* Si(111), with one H on each top Si atom, etch step (*Si)SiCl3 + Cl2(g) → *SiCl + SiCl4(g) (Cl2 breaking the last Si-Si back bond), 1.15 nm² cell: r2SCAN+rVV10 (remark: this method missed its lab check on barriers; a lower path may exist) activation barrier (from the adsorbed state) 1.14 eV, transition-state energy (relative to the separated reactants) 0.87 eV, reverse barrier (from the adsorbed products) 4.36 eV, overall barrier (largest rise from any state to a later one, desorption included) 1.14 eV
* methylated a-SiO2 slab modeling SiOCH, bearing 2.8 Si-CH3 groups and 1.4 OH groups per nm², reaction OH* + CF3C2H4SH → C3H4F3S* + H2O, 1.45 nm² cell: rev-vdW-DF2//r2SCAN+rVV10 (remark: r2SCAN+rVV10 missed its lab check on barriers; one patch of a glass that a learned potential made; the slab may have a lower form) activation barrier (from the adsorbed state) 1.60 eV, transition-state energy (relative to the separated reactants) 0.94 eV